DFT results

| Crystal | Symmetry | Method | Remark | Formation enthalpy [eV/atom] |
|---|---|---|---|---|
| rhombohedral ordered GaAs₀.₅Sb₀.₅ | R-3m | DFT-LDA | - | -0.01 |
| Ni2AuIn2 | P3m1 | DFT (PBEsol) | - | -0.17 |
| monoclinic ordered MgZn₂Sb₁.₅As₀.₅ | Cm | DFT-LDA | doubtful: it includes the strain energy of another functional's geometry | -0.13 |
| hexagonal NiCu₂ | P-62m | r2SCAN meta-GGA | - | 0.10 |
| YRh3B2 | P6/mmm | DFT (PBEsol) | - | -0.75 |
| CaLaPdCu | Amm2 | DFT (PBEsol) | - | -0.43 |
| cubic LiRhNiIn | F-43m | MS-B86bl | - | -0.21 |
| tetragonal HfPdCuGe₂ | I-4m2 | LAK | doubtful: it includes the strain energy of another functional's geometry | -0.28 |
| tetragonal Au₄ZrS₄ | I-42m | DFT (PBEsol) | - | -0.32 |
| Hf3PdAg2 | P4/mmm | DFT (PBEsol) | - | -0.17 |
| B5As2P3 | R3m | DFT (PBEsol) | - | -0.26 |
| BaSrCa3Te5 | Cm | AM05 | doubtful: it includes the strain energy of another functional's geometry | -1.65 |
| LaPdGeN | P4/nmm | MACE-MPA-0 (machine-learned potential) | - | -0.96 |
| tetragonal ordered YSc₀.₅In₀.₅N₂ | P4/mmm | BEEF-vdW | - | -1.18 |
| tetragonal K₂NbRuO₆ | P4/mmm | DFT (PBEsol) | doubtful | -1.93 |
| ScRuRhGa | F-43m | PET-OMat-S (machine-learned potential) | - | -0.69 |